First-principles data

According to rev-vdW-DF2, SbGaS2Se in Cmc21 has a mh* (harmonic average over directions) of 1.148 mₑ and an optical transition energy (median) of 3.753 eV.
According to HSE06+D3(BJ), C4H16Cl6N2Pt in Immm (-1.6% uniaxial strain along [100]) (remark: doubtful) has a mh* (harmonic average over directions) of 5.427 mₑ.
At the rVV10 level, C5FeO5 in C2/c (at 1.5 GPa) (remark: doubtful) shows a mh* (harmonic average over directions) of 5.216 mₑ.
According to r2SCAN meta-GGA, Mg2CuAlS4 in #121 (keeping the Mg2CuAlSe4 lattice) (remark: doubtful) has a mh* (harmonic average over directions) of 5.018 mₑ.
According to GGA-PBEsol, Hf2NbVO8F2 in #8 (remark: doubtful) has a mh* (harmonic average over directions) of 3.643 mₑ.
At the r2SCAN+rVV10 level, La2SnBr2 in #166 shows a mh* (harmonic average over directions) of 0.654 mₑ.
According to r2SCAN meta-GGA, Ta2O5 in #55 (+1% uniaxial deformation along [100]) has a mh* (harmonic average over directions) of 4.848 mₑ.
According to GGA-PBEsol, α-SrSiO3 (remark: doubtful) has a mh* (harmonic average over directions) of 3.854 mₑ.